DFT results

Crystal & Symmetry & Method & Result \\
\hline
Pt$_6$Sc$_2$B & R$\bar{3}$m & r²SCAN & B quadrupolar coupling constant C$_Q$ (absolute value) 0.263 MHz; position of the highest-frequency peak in the boron NQR spectrum 0.132 MHz \\
GaZnNb$_4$C$_2$ & P$\bar{6}$m2 & r²SCAN & Ga quadrupolar coupling constant C$_Q$ (absolute value) 57.9 MHz; position of the highest-frequency peak in the gallium NQR spectrum 28.9 MHz; principal component of the electric field gradient at the carbon site 0.11 ×10²¹ V/m²; electric field gradient asymmetry η at the carbon nucleus 0.00 \\
PdCs$_2$Cl$_2$F$_4$ & I4/mmm & r²SCAN & Cl quadrupolar coupling constant C$_Q$ (absolute value) 53.0 MHz; position of the highest-frequency peak in the chlorine NQR spectrum 26.5 MHz; principal component of the electric field gradient at the fluorine site 21.3 ×10²¹ V/m²; electric field gradient asymmetry η at the fluorine nucleus 0.06 \\
LaCoRuB2 & I-4m2 & r²SCAN & Co quadrupolar coupling constant C$_Q$ (absolute value) 40.2 MHz; position of the highest-frequency peak in the cobalt NQR spectrum 8.62 MHz; principal component of the electric field gradient at the ruthenium site 14.5 ×10²¹ V/m²; electric field gradient asymmetry η at the ruthenium nucleus 0.00; Ru quadrupolar coupling constant C$_Q$ (absolute value) 161 MHz; position of the highest-frequency peak in the ruthenium NQR spectrum 48.2 MHz \\
TiHf$_2$S$_6$ & C2/m & r2SCAN+rVV10 & Ti quadrupolar coupling constant C$_Q$ (absolute value) 9.18 MHz; position of the highest-frequency peak in the titanium NQR spectrum 1.97 MHz \\
SrAuZn2Al & I4mm & r²SCAN & Zn quadrupolar coupling constant C$_Q$ (absolute value) 3.80 MHz; position of the highest-frequency peak in the zinc NQR spectrum 1.14 MHz; principal component of the electric field gradient at the aluminum site 0.20 ×10²¹ V/m²; electric field gradient asymmetry η at the aluminum nucleus 0.00; Al quadrupolar coupling constant C$_Q$ (absolute value) 0.724 MHz; position of the highest-frequency peak in the aluminum NQR spectrum 0.217 MHz \\
Ga$_2$Au$_8$Cr & C2/m & r²SCAN & Ga quadrupolar coupling constant C$_Q$ (absolute value) 18.0 MHz; position of the highest-frequency peak in the gallium NQR spectrum 10.0 MHz \\
MgIrPdZn & Pmmm & r²SCAN & Pd quadrupolar coupling constant C$_Q$ (absolute value) 73.0 MHz; position of the highest-frequency peak in the palladium NQR spectrum 20.7 MHz; principal component of the electric field gradient at the zinc site -3.90 ×10²¹ V/m²; electric field gradient asymmetry η at the zinc nucleus 0.83; Zn quadrupolar coupling constant C$_Q$ (absolute value) 11.5 MHz; position of the highest-frequency peak in the zinc NQR spectrum 3.13 MHz \\
Al$_3$Au$_2$IrTi$_2$Hf & Amm2 & r²SCAN & Ti quadrupolar coupling constant C$_Q$ (absolute value) 9.50 MHz; position of the highest-frequency peak in the titanium NQR spectrum 1.96 MHz \\
Ir$_4$MgB$_4$ & P4$_2$/nmc & r²SCAN & B quadrupolar coupling constant C$_Q$ (absolute value) 0.621 MHz; position of the highest-frequency peak in the boron NQR spectrum 0.327 MHz \\
InAu$_2$BaS$_4$ & I222 & r2SCAN+rVV10 & In quadrupolar coupling constant C$_Q$ (absolute value) 11.4 MHz; position of the highest-frequency peak in the indium NQR spectrum 1.90 MHz; principal component of the electric field gradient at the sulfur site -13.1 ×10²¹ V/m²; electric field gradient asymmetry η at the sulfur nucleus 0.52; S quadrupolar coupling constant C$_Q$ (absolute value) 22.0 MHz; position of the highest-frequency peak in the sulfur NQR spectrum 11.5 MHz \\
PtPdBiO$_6$ & P$\bar{3}$1c & r²SCAN & O quadrupolar coupling constant C$_Q$ (absolute value) 9.07 MHz; position of the highest-frequency peak in the oxygen NQR spectrum 2.72 MHz \\